According to PBEsol on HSE06 geometries, the point defect Pt_Al in aluminum nitride (AlN) (charge 0, spin 3/2, about C3v symmetry, nucleus: Al with 4 N at 1.87 to 1.89 Å, 3.1 Å from the atom with the most spin, mean of 3 alike) (remark: the isotropic part lacks core polarization) has an isotropic ²⁷Al hyperfine coupling a of 2.05 MHz and an axial ²⁷Al hyperfine coupling b (A∥ = a + 2b) of 0.54 MHz.